DFT results

r2SCAN run on Ti2Cu [I4/mmm] finished: interband ε2 at 0.5 eV = 52, interband ε2 at 0.75 eV = 49, interband ε2 at 1 eV = 36, interband ε2 at 1.25 eV = 37, interband ε2 at 1.5 eV = 31, interband ε2 at 2 eV = 29
r2SCAN run on Ca2Au2Sn3 [C2/m] finished: interband ε2 at 0.5 eV = 78, interband ε2 at 0.75 eV = 50, interband ε2 at 1 eV = 32, interband ε2 at 1.25 eV = 23, interband ε2 at 1.5 eV = 21, interband ε2 at 2 eV = 16
r2SCAN run on erbium(III) hydride [P-3c1, No. 165] finished: interband ε2 at 0.5 eV = 0.00, interband ε2 at 0.75 eV = 0.00, interband ε2 at 1 eV = 0.00, interband ε2 at 1.25 eV = 0.00, interband ε2 at 1.5 eV = 0.01, interband ε2 at 2 eV = 0.47
r2SCAN run on Ti3Co2Pd [P4/mmm] finished: interband ε2 at 3 eV = 21, interband ε2 at 5 eV = 11